ilmenite-type MnGeO₃ / LAK / net magnetization 0.00 μB per atom
AgPtMnGe (F4̄3m, cubic) / DFT-LDA / ΔHf 0.07 eV per atom
AlTa₃ZrC₅ (R3m, rhombohedral), ε = -2.25% along [0001], all other strain components zero / DFT-LDA / average DOS within approximately ±0.2 eV of the Fermi level 0.225 states/eV per atom / uniaxial tensile stress (negative in compression) -12.55 GPa
Pb₂W (P6₂22, hexagonal) / DFT-LDA (remark: doubtful: it includes the strain energy of another functional's geometry) / ΔHf 1.01 eV per atom
SnO, sheet / HSEsol / theoretical band gap 3.89 eV
WGe2 (I4/mmm), at 1.5 GPa / DFT (r2SCAN) / theoretical band gap 0.00 eV
GeSi₂C₂Sn (P3m1, trigonal) / PW91 (remark: doubtful: it includes the strain energy of another functional's geometry) / ΔHf 0.42 eV per atom
TaTiAl2 (I4/mmm) / WC / average DOS within approximately ±0.2 eV of the Fermi level 0.635 states/eV per atom / mean Fermi speed 3.906 10⁵ m/s
Ga₂NbMn (P2₁, monoclinic), constrained to the MnNbSi₂ lattice / DFT (r2SCAN) / net magnetization 0.55 μB per atom
Ni₄GeSi₃ (Pm, monoclinic) / MACE-MPA-0 (machine-learned potential) / atomic volume 12.5 Å^3/atom
CdPbSeTe (R3m, rhombohedral), ε_biax = -1.5% in the (0001) plane / RPBE / atomic volume 30.0 Å^3/atom
ZnCdO₂ (P3m1, trigonal) / DFT (PBE) / atomic volume 14.6 Å^3/atom
In₂TeSe (Cm, monoclinic), ε_biax = -3.6% in the (001) plane, all other strains zero / PBE+D3(BJ) (remark: doubtful) / hole effective mass (harmonic mean over directions) 0.249 m_e / strain energy 21.20 meV atom⁻¹
SiGe (P-6m2), at 0.5 GPa / DFT (PBE) / a-axis lattice constant 3.943 angstrom / unit cell dimension c 13.03 angstrom / crystal density 3.812 g/cm^3 / average nearest-neighbour interatomic distance 2.417 angstrom / minimum distance from Si to its nearest neighbors 2.388 angstrom / longest center-to-vertex distance in the Si coordination polyhedron 2.437 angstrom
Au₂Zr (I4/mmm, tetragonal) / DFT (PBEsol) / atomic volume 18.2 Å^3/atom
InBi₈LiTe₁₄ (P2/m, monoclinic), -3% axial strain in the [010] direction / GFN1-xTB (tight binding) / atomic volume 28.7 Å^3/atom
TiBiFe2O6 (R3) / DFT (PBE) (remark: not the ground state) / average DOS within approximately ±0.2 eV of the Fermi level 0.565 states/eV per atom / spin polarisation in the vicinity of the Fermi level -99.98 % / largest local magnetic moment (spin contribution) 3.812 Bohr magnetons
NbTa₂VO₈ (Cmmm, orthorhombic), ε_biax = -3% in the (010) plane / rSCAN / net magnetization 0.26 μB per atom
InCo₂Y₆ (Immm, orthorhombic) / DFT (PBE) / atomic volume 25.4 Å^3/atom
NbHfCaSrO₆ (I4̄, tetragonal) / MACE-MPA-0 (machine-learned potential) / frequency of the lowest Γ-point optical mode (negative values denote imaginary frequencies) -113.7 cm^-1
TiZrBa₂O₆ (P4/mmm, tetragonal) / DFT (PBEsol) / electron effective mass 0.58 m_e
CsCl-type TlCl / DFT-LDA / hole effective mass (harmonic mean over directions) 0.293 m_e [observed: hole mass = 0.98 m_e (CsCl structure, along perpendicular, polaron mass, X point)]
Sn₂GeSi₇ (Cm, monoclinic), ε_biax = +2% in the (010) plane, all other strains zero / DFT (PBE) / average nearest-neighbour interatomic distance 2.458 angstrom / minimum distance from Si to its nearest neighbors 2.411 angstrom / longest center-to-vertex distance in the Si coordination polyhedron 2.664 angstrom
GePb₃ (P2/m, monoclinic) / DFT (r2SCAN) / average DOS within approximately ±0.2 eV of the Fermi level 0.494 states/eV per atom